Ba3B2S6 (C2/c) by DFT (r2SCAN) -> net spin moment 0.00 μB/atom
Ag2PbTe2S (Cmc21) by r2SCAN+rVV10 -> net spin moment 0.00 μB/atom